Computed values

Heusler ZrPd₂Al (No. 225), ε_biax = +3% in the (001) plane, all other strains zero | HSE06 hybrid DFT (remark: without LO-TO splitting) | highest-frequency Γ mode without LO–TO splitting 223 cm-1
Au2SiS3 (Cmc21) | r2SCAN meta-GGA (remark: without LO-TO splitting) | highest-frequency Γ mode without LO–TO splitting 540 cm-1
rhombohedral VFe₄AlGe₂ (No. 166), at the lattice parameters of VFe₄AlSi₂ | DFT (PBEsol) (remark: without LO-TO splitting) | highest-frequency Γ mode without LO–TO splitting 393 cm-1
cubic CoRh₇ (No. 225) | DFT (PBEsol) (remark: not the ground state; without LO-TO splitting) | highest-frequency Γ mode without LO–TO splitting 263 cm-1